We ran WC on As2CuSb (space group I-42d) and found that its density of states within about 0.2 eV of the Fermi level is 0.153 states/eV per atom.
We ran r2SCAN+SOC on FNSiSnZn6 (space group F-43m) (remark: doubtful) and found that its density of states within about 0.2 eV of the Fermi level is 0.251 states/eV per atom.
We ran PBEsol on Fe7Pt (space group I4/mmm) (remark: without LO-TO splitting) and found that its highest zone-center phonon is 295 cm-1.
When AuGa4Pd3Sr2 (space group P-4m2) is calculated with PET-OMat-S (machine-learned potential), the elastic constant C44 is 22.73 GPa, the Poisson's ratio (Hill average) is 0.402, the longitudinal speed of sound in a polycrystal is 3.482 km/s, the transverse speed of sound in a polycrystal is 1.412 km/s and the elastic Debye temperature is 172.5 K.
When Ge5Pb2Sn (space group Pmm2) (ε_[001] = -2.25%, uniaxial) is calculated with rSCAN, the density of states within about 0.2 eV of the Fermi level is 0.115 states/eV per atom, the energy relative to the unstrained cell is 2.324 meV/atom and the uniaxial stress, positive in tension is -1.168 GPa.
We ran GW (G0W0@r2SCAN) on MgZn4SSe4 (space group R3m) (+1.5% biaxial strain in the (10-10) plane, other dimensions held) and found that its calculated band gap is 2.66 eV.
We ran PBEsol on Mo2N5TiZr2 (space group R3m) and found that its density of states within about 0.2 eV of the Fermi level is 0.498 states/eV per atom.
We ran GFN1-xTB (tight binding) on S4Se4TiW3 (space group P3m1) (remark: doubtful: the gap is so narrow that the bands may be crossed or inverted) and found that its calculated smallest direct gap is 0.501 eV.